Simulation summary

Formula; Symmetry; Case; Theory; Remark; Result; measured
Ba3NiO4; R-3c; -2.4% uniaxial strain along [11-20]; hybrid DFT (HSE06); -; net magnetization 0.25 μB per atom; -
rutile SnO2; P42/mnm; -; DFT-PBEsol; without LO-TO splitting; maximum zone-center phonon frequency (no LO-TO splitting) 733 1/cm; highest zone-centre phonon 776 cm⁻¹ (rutile, B2g Raman)
MoWS₃Se; P3m1; under uniaxial strain of +3.6% in the [0001] direction; PBEsol on HSE06 bands+SOC; -; "300 K electron mobility averaged over x, y and z 201.2 cm² V⁻¹ s⁻¹; electron mobility parallel to the applied stress at 300 K 0.019 cm² V⁻¹ s⁻¹; electron mobility μ_e at 300 K averaged over directions normal to the stress axis 301.9 cm² V⁻¹ s⁻¹; orientation-averaged mobility of holes at 300 K 209.7 cm² V⁻¹ s⁻¹; μ_p (∥ stress, 300 K) 44.24 cm² V⁻¹ s⁻¹; mean transverse hole mobility μ_h (⊥ loading axis, T = 300 K) 292.4 cm² V⁻¹ s⁻¹"; -
Au₅Cr; Pmmm; -; AM05; doubtful: it includes the strain energy of another functional's geometry; E_form 0.06 eV per atom; -